DFT-HSE06 gives a Nb atom occupying a Sn lattice site (site 2 of 3) in trigonal ordered Sn0.75Ge0.25S0.75Se1.25 (#156) (1 in 12) a calculated largest spacing between adjacent energy levels near the Fermi level of 0.603 eV and a calculated E_LUMO − E_HOMO of 0.000 eV.
DFT-r2SCAN gives Ta5Mo (Cmmm) a density ρ of 15.71 g/cc, a mean nearest-neighbour distance of 2.801 Å, an a of 3.264 Å, a lattice parameter b of 13.92 Å, a c of 4.656 Å and an average distance from Ta to its 8 nearest neighbors of 2.846 Å.
r²SCAN+rVV10 gives Pb substituting for Na in NaLiS (P4/nmm) (6.25% Pb) a total magnetization of the cell of 1 μ_B and a largest on-site spin moment of 0.312 μ_B.
r²SCAN+D3(BJ)-ATM gives a (1 0 0) slab of orthorhombic Ti2WHfO8 (#65) (9.9 Å film) (remark: doubtful: the cells may differ in a second way, such as a distortion that only some of them made, so their differences needn't come from the stated change) a workfunction of 4.34 eV.
DFT-PBEsol gives orthorhombic ordered CsNa0.5Li0.5Te0.5Se0.5 (#24) an average volume per atom of 33.8 Å³ per atom.
DFT-HSE06 gives a Te atom occupying a Se lattice site in perovskite cupric selenite (#62) (25% Te) a calculated E_LUMO − E_HOMO of 2.902 eV, a total magnetization of the cell of 4 μ_B and a largest on-site spin moment of 0.746 μ_B.
DFT-PBEsol gives a (10-10) slab of hexagonal GaNiZr (#189) (11.8 Å film) a workfunction of 3.86 eV.
DFT-HSE06 gives a film with its surfaces parallel to the (110) planes of PdPtFe3Mn (about 8 Å thick (on the ordered crystal's own axes)) an electronic DOS in a window of about ±0.2 eV centered on the Fermi energy of 0.318 states/eV per atom, a spin polarization P close to the Fermi level of -40.30 % and a largest on-site spin moment of 4.123 μ_B.
DFT-r2SCAN predicts that a neutral Al antisite on the Zn site in tetragonal Al2ZnCu4Ti (#123) (32-atom cell, from the pure elements) has an E_form of -0.30 eV.
DFT-r2SCAN predicts that a (1 0 0) slab of tetragonal Ag2MgSiTe4 (#121) (9.4 Å film) (remark: doubtful: the cells may differ in a second way, such as a distortion that only some of them made, so their differences needn't come from the stated change) has a valence band maximum below the vacuum level of 5.36 eV.
HISS gives a (1 0 0) slab of orthorhombic barium cobaltate (#63) (8.5 Å film) (remark: doubtful) an E_vac − E_CBM of 4.67 eV.
DFT-PBEsol predicts that a Hg atom occupying an Al lattice site in tetragonal AlCuPt2 (#123) (1 in 8) has a substitution energy E_sub of 2.58 eV.
BEEF-vdW predicts that a (1 1 0) slab of tetragonal CrNb2Ta2N5 (#107) (4.3 Å film) (remark: not the ground state) has a magnetic moment of 0.22 μB per atom.
r²SCAN+D3(BJ)-ATM predicts that Ba2SrAg (R3m) has a ΔEf of -0.04 eV per atom.
DFT-PBEsol predicts that the (111) surface of VCo3 (Pm-3m) (4.0 Å film) (remark: doubtful) has a workfunction of 5.20 eV.
DD-RSH-CAM gives Sc substituting for La in LaSb5O12 (R-3m) (1 in 4) a calculated largest spacing between adjacent energy levels near the Fermi level of 5.505 eV and a calculated E_LUMO − E_HOMO of 5.505 eV.
DFT-r2SCAN gives the (101) surface of WMo8 (I4/mmm) (8.9 Å film) a mean nearest-neighbour distance of 2.614 Å, a slab thickness between the outermost nuclei of 7.596 Å and a minimum nearest-neighbour distance of 2.536 Å.
HSE03 gives the (010) surface of Sr2ScNbO6 (P21/c) (5.7 Å film) a valence band maximum below the vacuum level of 5.65 eV.
DFT-r2SCAN predicts that monoclinic BiAu2In (#8) has an electronic DOS in a window of about ±0.4 eV centered on the Fermi energy of 0.354 states/eV per atom.
r²SCAN+D3(BJ)-ATM gives orthorhombic Al5AuPtSr (#44) an electronic DOS in a window of about ±0.2 eV centered on the Fermi energy of 0.240 states/eV per atom.
rev-vdW-DF2 gives orthorhombic YLa3Sb4 (#65) an electronic DOS in a window of about ±0.4 eV centered on the Fermi energy of 0.183 states/eV per atom.
DFT-r2SCAN predicts that orthorhombic Al6Co5 (#71) has a density ρ of 5.696 g/cc, a mean nearest-neighbour distance of 2.423 Å, an a of 3.999 Å, a lattice parameter b of 5.559 Å, a c of 11.97 Å and an average distance from Al to its 12 nearest neighbors of 2.603 Å.
DFT-HSE06 predicts that tetragonal potassium metaniobate (#99) has a calculated largest spacing between adjacent energy levels near the Fermi level of 2.951 eV and a calculated E_LUMO − E_HOMO of 2.951 eV.
In experiments on undoped Sr3Ti2O7 (layered perovskite, I4/mmm), the band gap is 3.2 eV. DFT-HSE06 predicts that Mo substituting for Sr (12-fold site) in Ruddlesden–Popper Sr3Ti2O7 (I4/mmm) (16.7% Mo) has a calculated largest spacing between adjacent energy levels near the Fermi level of 1.239 eV, a calculated E_LUMO − E_HOMO of 1.239 eV and a total magnetization of the cell of 2 μ_B.
DFT-r2SCAN gives the neutral Li self-interstitial in tetragonal ZnLiKTe2 (#119) (25-atom cell, from the pure elements) an E_form of 1.09 eV.
DFT-PBEsol gives V substituting for Co (6-fold site) in Hf4Co7Ge6 (Im-3m) (7.14% V) an electronic DOS in a window of about ±0.4 eV centered on the Fermi energy of 0.517 states/eV per atom.
DFT-r2SCAN gives a N atom occupying a C lattice site (next to 3 Nb and 1 Si) in trigonal Nb2ZrSi2C5 (#156) (1 in 20) an electronic DOS in a window of about ±0.4 eV centered on the Fermi energy of 0.274 states/eV per atom.
optB88-vdW predicts that a (10-10) slab of rhombohedral ordered W0.625Mo0.375 (#155) (10.2 Å film) has a workfunction of 4.02 eV.
DFT-PBEsol predicts that a Fe atom occupying a Pt lattice site in rhombohedral SnPt3Ca2 (#166) (1 in 12) has a substitution energy E_sub of 1.72 eV.
rMS-RPBEl gives a (1 0 1) slab of tetragonal CoNb4As (#124) (7.8 Å film) a calculated E_gap of 0.00 eV.
HISS predicts that a sheet of MgSn4ZnO6 (Cm) (1 layer) (remark: doubtful) has a valence band maximum below the vacuum level of 5.89 eV.
DFT-PBEsol gives a (0 0 1) slab of monoclinic ordered InGa0.5Al0.5Se3 (#15) (5.3 Å film) a valence band maximum below the vacuum level of 5.51 eV.